Within GGA-PBE, Mn_Li in Na2LiF3 in No. 164 (on 1 of 4 sublattice sites) is found to have a unit-cell parameter a of 3.260 Å, a unit-cell parameter c of 7.931 Å, an average bond length at the dopant site (6 nearest neighbors) of 2.266 Å and a relative change in mean atomic volume of 5.674 %.
CuInSTe in No. 160 was studied in GGA-PBEsol, where its K0 equals 57 GPa.
Within GGA-PBE, Ga substituting for Al (site 1 of 4) in In2Al2AsSb3 in Pm (1 in 8) is found to have a unit-cell parameter a of 8.986 Å, a b lattice parameter of 4.456 Å, a unit-cell parameter c of 12.55 Å, an average bond length at the dopant site (4 nearest neighbors) of 2.655 Å and a relative change in mean atomic volume of 0.078 %.
The (11-20) facet of ordered Si0.5Ge0.25Sn0.25 in No. 160 (H-terminated 6.2 Å slab) was studied in GGA-PBEsol, where its EA equals 3.42 eV.